DFT results

According to rev-vdW-DF2, Ir(acac)(CO)2 adsorbed on Ir(111) precovered with 5.0 C2H5 per nm² (1.61 nm² cell, acac: acetylacetonate) (remark: a rough estimate, and no saddle) has an energy to press the molecule through the layer, relative to the gas of 0.83 eV.